DFT results

GGA-PBEsol predicts that wurtzite AlN with Mg on 16.7% of the cation sites and Hf on 16.7% of the cation sites ((0001) film at -2% biaxial strain, one quasi-random Al32Mg8Hf8N48 cell, single domain) (remark: not checked against measurements) has a piezoelectric constant e33 of 1.81 C/m², a piezoelectric constant e31 of -0.74 C/m², a piezoelectric constant e15 of -0.46 C/m² and a piezoelectric constant e31,f of a clamped film of -1.58 C/m².
GGA-PBEsol predicts that (La, Al) co-substituted perovskite SrTiO3 (1 La on Sr sites and 1 Al on Ti sites per 4 formula units) (lowest arrangement found, (111) film clamped to the lattice of SrRuO3, space group P1, pseudocubic axes a ≤ b ≤ c) (remark: the same calculation in r2SCAN+rVV10 missed its lab check; functionals disagree on how polar it is; for one orientation of the dopants; the cell is polar, so this may be a frozen ferroelectric's response; r2SCAN+rVV10 missed a lab check of how strain shifts anatase's soft mode; omits the quantum motion that keeps real SrTiO3 non-polar) has a soft-mode frequency along a of 62 cm-1, a soft-mode frequency along b of 62 cm-1, a soft-mode frequency along c of 134 cm-1, a soft-mode share of the ionic permittivity along a of 0.16, a soft-mode share of the ionic permittivity along b of 0.12 and a soft-mode share of the ionic permittivity along c of 0.26.
HSE06 on r²SCAN geometries predicts that N-doped 4H-SiC (P6₃mc, 1.56% of C sites substituted, 7.6×10²⁰ cm⁻³) (ordered array of neutral impurities on quasi-cubic (k) sites, 4 nearest-neighbor Si, pure host's r2SCAN lattice, local symmetry 3m, spin-orbit coupling neglected) (remark: this method missed its lab check; another form is close in energy, and other methods may prefer it) has a computed change in the band gap (undoped host with as many electrons in jellium) of -0.026 eV, an optical effective mass (undoped host with as many electrons in jellium) of 0.408 m_e and a unscreened plasma energy (undoped host with as many electrons in jellium) of 1.60 eV.
one-shot HSE06 on r²SCAN+rVV10 orbitals and geometries gives a freestanding (100)-oriented antipolar Pbca ZrO2 thin film with a thickness of 6 cation layers (Miller indices referred to a 10.1 × 5.3 × 5.1 Å cell, 1 HF adsorbed per 27 Å² surface cell on each side) (remark: not checked against measurements; sensitive to the arrangement of H; the k-mesh can miss a band edge) an electron affinity (from the bulk band edge, mean of both faces) of 3.50 eV.
HSE gives tin at the tungsten position (SnW) in 2H-tungsten diselenide (space group P63/mmc) a lowest stable charge of -2 e.
rev-vdW-DF2 on r²SCAN+rVV10 geometries gives one Kr atom in amorphous AlN (at one cell's lowest site, centred 2.5 Å from the nearest atom of the undisturbed glass, closest contact Kr to Al 2.61 Å) (remark: not checked against measurements; a learned potential made the glass) a solution energy (from the free gas, negative if bound) of 2.49 eV.
r²SCAN-D4//PBE0-D3(BJ) predicts that the gas-phase reaction ZrCl3(StBu) → ZrCl3(SH) + Me2C=CH2 (remark: not checked against measurements) has an activation enthalpy at 298 K (one step) of 140.4 kJ/mol.
GGA-PBEsol gives interstitial N at the coincidence interface of Si-terminated CoSi2(111) with N-terminated wurtzite AlN(000-1) (areal solute density 1/1.10 nm⁻², commensurate 9:13 surface cells, θ = 13.9°, ε(AlN) = 0.7%, 0.7%) (remark: the same calculation in r2SCAN missed its lab check; an idealized interface, with no sites tried inside the AlN; the conductor would break within itself first; includes a transfer of charge that parted faces wouldn't have) a Rice-Wang change in the work of separation per solute atom (negative if embrittling) (solute on the AlN fracture surface) of -0.27 eV.
ωB97M-V/C-PCM//B3LYP-D4 gives the reaction between H2O and Al(OH)2(NHAl(OH)2(H2O))(H2O) in water yielding Al(OH)2(NH2)(H2O) and Al(OH)3(H2O) (undissociated species, c = 1 mol/L, pure H2O as implicit solvent only) (remark: checked against only a few measurements) a Gibbs energy of reaction at 25 °C of -29.7 kJ/mol.
r²SCAN+rVV10//rev-vdW-DF2 gives the reaction MoF6(g) + 7 SiH2I2(g) → MoSi2(s) + 3/2 SiF4(g) + 7/2 SiI4(g) + 7 H2(g) (remark: this method missed its lab check, putting depositions too far uphill) an electronic reaction energy of -8.42 eV, a reaction free energy with each gas at 1 bar (200 °C) of -9.90 eV, a reaction free energy with each gas at 1 bar (300 °C) of -10.17 eV and a reaction free energy with each gas at 1 bar (400 °C) of -10.46 eV.
PBEsol + Boltzmann transport with a constant mean free path predicts that orthorhombic ZrPdSi (space group Pnma) (at the r2SCAN equilibrium geometry, lattice constants ordered b < a < c) (remark: the same calculation in r2SCAN missed its lab check) has an ordinary weak-field Hall coefficient at 295 K (negative if electron-like) (field along a) of -176 ×10⁻¹⁰ m³/C, an ordinary weak-field Hall coefficient at 295 K (negative if electron-like) (field along b) of 70.9 ×10⁻¹⁰ m³/C, an ordinary weak-field Hall coefficient at 295 K (negative if electron-like) (field along c) of 51.1 ×10⁻¹⁰ m³/C and an ordinary weak-field Hall coefficient at 295 K (negative if electron-like) (averaged over directions) of -18.0 ×10⁻¹⁰ m³/C.
RPBE//rev-vdW-DF2 gives the CoSi2(111) surface reaction SiH2Cl2* → SiH2Cl* + Cl* (Si-terminated slab, 16.1 at./nm² of preadsorbed Si) (1.12 nm² surface supercell) a reverse activation barrier from the separately adsorbed products of 1.65 eV and an energy of the transition state relative to the gas-phase reactant of 1.17 eV.